Calculated properties

trigonal ZrRuAl [P31m], Cd on the Al site (Cd_Al), sublattice concentration 1/9
functional: HSE06
substitution energy: 1.62 eV

monoclinic ordered ZrS0.4Se1.6 [C2/m], neutral S vacancy defect (v_S), 30 atoms per supercell, pure elements as reference
functional: HSE06+D3(BJ)
remark: doubtful: it includes the strain energy of another functional's geometry
formation energy: 4.43 eV